formula & symmetry & case & theory & result \\
\hline
AgBI$_4$ & Aea2 & - & r2SCAN+rVV10 & ρ$_{calc}$ 4.87 g/cm³; cohesive energy 2.64 eV/atom \\
TiCuAl & Cmcm & no spin & r2SCAN & ρ$_{calc}$ 5.34 g/cm³; cohesive energy 4.40 eV/atom; density of states at the Fermi level 1.28 per eV per atom \\